First-principles data

Q: What does r2SCAN+rVV10 give for a perovskite (SrZrO$_3$)_8 cell with Mg occupying 1 and Nb occupying 2 of the Zr positions (lowest arrangement found, stress-free, space group P-1) (remark: not checked against measurements)?
A: The O weight at the valence band maximum (VBM) is 0.95, the CBM Nb fraction is 0.58, the CBM Zr fraction is 0.25 and the CBM O fraction is 0.13.

Task: estimate the r2SCAN+rVV10 result for perovskite PbTiO3 ((111) film at -2% biaxial strain, space group P1) (remark: not checked against measurements; functionals give different space groups; one mode may be slightly unstable).
Answer: O weight at the valence band maximum (VBM) 0.66, Pb weight at the valence band maximum (VBM) 0.33, CBM Ti fraction 0.94 and CBM O fraction 0.06

Task: estimate the r2SCAN+rVV10 result for NaTaO$_3$ perovskite ((110) film at 0% biaxial strain, space group P-1) (remark: not checked against measurements).
Answer: O weight at the valence band maximum (VBM) 0.98, CBM Ta fraction 0.95 and CBM O fraction 0.05

Task: estimate the r2SCAN+rVV10 result for anatase-type TiO$_2$ doped with 1 Ti-site Sc and 1 O-site Cl per 16 formula units (lowest arrangement found, stress-free, space group Pm) (remark: not checked against measurements).
Answer: O weight at the valence band maximum (VBM) 0.94 and CBM Ti fraction 0.97